Calculated properties

With r²SCAN+rVV10, we obtain for monoclinic Li$_{3}$ScCl$_{6}$ (No. 5) a net magnetization of 0.00 μB/atom. Calculations on monoclinic Na$_{2}$HfSe$_{3}$ (No. 12) with HSE06+D3 yield a net magnetization of 0.00 μB/atom.